DFT results

We ran DFT-HSE06 on LiNi2IO6 (R3) and found that its computed bandgap energy is 3.8 eV.
When cubic BaZrO3 (Pm-3m) (-1% biaxial strain in the (110) plane) is calculated with DFT-r2SCAN, the calculated density is 6.259 g/cm3, the mean nearest-neighbour distance is 2.261 angstrom, the minimum first-shell coordination distance d_min of Zr is 2.082 angstrom, the longest center-to-vertex distance in the Zr coordination polyhedron is 2.099 angstrom and the (110) out-of-plane strain is 0.676 %. As measured, unstrained BaZrO3 (cubic, Pm-3m) has a density of 6.26 g/cm³ (theoretical (X-ray) density).
When BaCuPS4 (I-4) (+3% biaxial strain in the (001) plane) is calculated with PET-OMAD-S (machine-learned potential), the average volume per atom is 25 A^3/atom.
When ordered Zr0.75Ti0.25Se2 (P-43m, cubic) is calculated with DFT-r2SCAN, the heat of formation is -1.2 eV atom⁻¹.
We ran AM05 on Ti4PdCu (Cmmm) and found that its near-Fermi-level density of states (DOS, window half-width ≈ 0.2 eV) is 0.633 states/eV per atom.
When ordered Hg0.5Zn0.5Se (P-4m2, tetragonal) (Pm order with 67% unlike pairs) is calculated with SCAN0 (remark: doubtful: it includes the strain energy of another functional's geometry), the energy difference ΔE with respect to the R3m ordered configuration is -14.59 meV per atom.
When Ge2Bi2S5 (P-3m1, trigonal) (-1.2% biaxial strain in the (0001) plane) is calculated with r²SCAN+rVV10, the average volume per atom is 23 A^3/atom.
We ran DFT-PBEsol on PbSe (R3m, rhombohedral) and found that its m_h* (harmonic average over directions) is 0.701 m_0, its elastic stiffness c11 is 52.09 GPa, its elastic stiffness c12 is 54.55 GPa, its elastic stiffness c13 is 4.10 GPa and its elastic stiffness c33 is 44.73 GPa. In the lab, PbSe (Fm-3m) shows a hole mass of 0.34 m_e (300 K).